Simulation summary

Formula; Symmetry; Method; Density [g/cm³]; Average nearest-neighbour interatomic distance [Å]; Length of lattice vector a [Å]; Length of lattice vector c [Å]; Average V-site bond length (6 nearest neighbors) [Å]
RhVO4 (rhodium vanadate); I41md; r²SCAN; 5.956; 1.851; 6.483; 5.781; 1.897